Computed values

| compound | system | theory | remark | result |
|---|---|---|---|---|
| antipolar orthorhombic (Pbca) Hf0.5Zr0.5O2 with Y on 6.25% of the cation sites, Ga on 6.25% of the cation sites and compensating vacancies on 3.12% of the O sites | stress-free, one quasi-random Hf14Zr14Y2Ga2O62 cell | GGA-PBEsol | not checked against measurements | energy relative to the polar orthorhombic Pca2_1 phase 4.0 meV per formula unit |
| a C vacancy near the interface of SiO2 on 4H-SiC(11-20) | 2.2 Å into the 4H-SiC from interface 2, at a site bonded to 4 Si | HSE | one site in one model; the defect moves or rebonds away from this site | net magnetic moment (spin only) in charge state +1 1 μ_B; shortest Si···Si separation across the vacancy, charge state +1 3.10 Å; highest Hirshfeld atomic spin density, on C, q = +1 0.59 μ_B |
| gas-phase reaction Pt(acac)2 + H2 → PtH(acac) + Hacac | acac: acetylacetonato | ωB97M-V//PBE0-D3(BJ) | not checked against measurements | ΔH_rxn at 298 K 164.1 kJ mol⁻¹; ΔG (298 K, 1 bar) 132 kJ mol⁻¹; ΔG (500 K, 1 bar) 109 kJ mol⁻¹; ΔG (700 K, 1 bar) 88 kJ mol⁻¹ |
| Sc in place of Al paired with O in place of N at the 180° domain wall on (21-30) in wurtzite AlN | an IDB* with a kink every 2½ cells, whose step moves those kinks, charge +1, defect at (0.333, 0.667, 0) and (-0.333, 0.333, 0) of the non-polar parent's cell, one defect per 123 Å² of wall | LDA on r2SCAN+rVV10 geometries | not checked against measurements; uncorrected for its images' field, which can attract the wall | overall migration barrier of the domain wall past the defect in the easier direction 1.675 eV; largest overall uphill energy for the domain wall to get past the defect, harder of the two directions 1.724 eV |
| amorphous In-Ga-Zn-O (In:Ga:Zn = 4:1:1) | In atom (with a share of the trapped electrons; neighbours O at 2.23, 2.31, 2.33, 2.33 and 2.41 Å; nearest metal In at 2.94 Å; 1.62 Å from the defect) at an O vacancy (charge 0; the missing O was bonded to 2 In and 1 Ga; nearest metals In at 1.6 Å, In at 1.8 Å, Ga at 2.8 Å, In at 3.2 Å and In at 3.9 Å) | HSE06 ΔSCF on r2SCAN geometries | not checked against measurements; a learned potential made the glass; includes a lasting rearrangement of the glass | In 3d BE shift vs. mean In BE of the defect-free film -0.04 eV |
| am-InGaZnO4 | In atom (bonded to 7 O; to 6 O without the defect; 2.65 Å from the defect) at interstitial H (charge -1; as a hydroxyl; nearest metals Zn at 2.5 Å, Zn at 2.6 Å, In at 2.6 Å, In at 2.8 Å and Ga at 2.9 Å) | LAK on r2SCAN geometries | such values missed their lab check, which had only other elements; a learned potential made the glass; metals trap two of the electrons, and in HSE06 such forms are almost never as stable as charge +1; includes a lasting rearrangement of the glass | quadrupole coupling constant C_Q of ¹¹⁵In 102 MHz |
| amorphous gallium zinc oxide with an atomic Ga:Zn ratio of 1:2 | Zn atom (neighbours O at 1.90, 1.91, 2.04 and 2.06 Å; nearest metal Zn at 2.65 Å; 3.97 Å from the defect) at an O vacancy holding one H (charge 0; as H on metal; the missing O was bonded to 2 Ga and 2 Zn; nearest metals Ga at 1.8 Å, Zn at 2.6 Å, Zn at 2.8 Å, Zn at 3.3 Å and Ga at 3.4 Å) | r²SCAN | not checked against measurements; a learned potential made the glass; the isotropic part lacks core polarization; this form is never the stable one in HSE06 | contact hyperfine coupling to the Zn-67 nucleus 6.6 MHz; principal ⁶⁷Zn hyperfine coupling constant of smallest magnitude 5.8 MHz; ⁶⁷Zn hyperfine principal value (intermediate in magnitude) 6.1 MHz; ⁶⁷Zn hyperfine coupling A_zz (largest-magnitude principal value) 7.9 MHz |
| sp²-hybridized amorphous BN | reaction B-N + NH3 → B-NH2 + H-N of one molecule with one B-N bond, for one representative 1.5 Å B–N bond, attacked B coordinated by 3 N, leaving N by 3 B, at 114° and 115° to the breaking bond | PBE0-D3(BJ) on r2SCAN+rVV10 geometries | not checked against measurements; the glass is a bond-switching model; other bonds change too | pre-reaction complex (PRC) formation energy from the free gas molecule and the empty glass host 0.16 eV |
| F-doped silicon oxide (SiOF) with 7 at.% F (amorphous Si36F8O68 model) | reaction Si-F + H2O → Si-OH + HF of one molecule with one Si-F bond, attack at a single representative 1.58 Å bond, on a four-coordinate Si with F at 1.58 Å and O at 1.60, 1.62 and 1.62 Å, departing F bound to 1 Si | r2SCAN+rVV10 | not checked against measurements; the glass is a bond-switching model | pre-reaction complex (PRC) formation energy from the free gas molecule and the empty glass host -0.45 eV |
| F on O's site in amorphous In-Ga-Zn oxide (In:Ga:Zn = 1:1:4) | at an O site originally bonded to Ga at 1.82 Å, Zn at 1.90 Å, Zn at 1.94 Å | HSE | a learned potential made the glass; not checked against measurements; one site in one model | O vacancy filling energy relative to ½F2 (q = 0 empty, q = +1 filled, E_F at the CBM, negative if exothermic) -4.03 eV; O vacancy filling energy relative to ½F2 (q = +2 empty, q = +1 filled, E_F at the CBM, negative if exothermic) -4.67 eV |
| hydroxylated m-ZrO2(-111) with 4.5 bridging OH/nm² | reaction O-H* + Hf(NMe2)4 → O-Hf(NMe2)3* + HNMe2 (Hf(NMe2)4 = tetrakis(dimethylamido)hafnium) at a full inhibitor layer of aniline (bound by aniline + OH* → C6H6N* + H2O; 2.3 per nm²), in-plane cell area 1.33 nm², pressure of the gas 10 Pa | transition-state theory on rev-vdW-DF2//r2SCAN+rVV10 | not checked against measurements; from a constrained structure, not a true saddle; the top may be a constrained point on the way into the layer; with estimated vibrations | activation energy for reaction out of the adsorbed state from the Arrhenius equation at 250 °C 0.38 eV; log10 of the surface reaction rate constant relative to the adsorbed state, k in s⁻¹, T = 250 °C 8.4; log10 of the rate constant of the reverse reaction in s⁻¹ at 250 °C 11.6; log10 of the reaction probability per surface collision at 250 °C -3.7 |
| clean (0001) facet of Ru | (cyclopentadienyl)tris(dimethylamido)hafnium adsorbed on a full inhibitor layer of benzenethiol (bound by PhSH → C6H5* + S* + ½ H2; 1.9 per nm²), in-plane cell area 1.57 nm², pressure of the gas 10 Pa | transition-state theory on r2SCAN+rVV10 | not checked against measurements; with estimated vibrations | log10 θ_eq of the intact molecule at 250 °C, neglecting reactions -6.9 |